Simulation summary

crystal & case & functional & incipient H–O bond distance [Å] & BO_Mayer(H–O) of the forming bond \\
\hline
transition state of the gas-phase protolysis Rh(C2H4)2(acac) + N2H4 → Rh(NH2NH)(C2H4)2 + Hacac & singlet path; Hacac: acetylacetone (enol), acac: acetylacetonate & ωB97X-D3(BJ) & 0.99 & 0.89 \\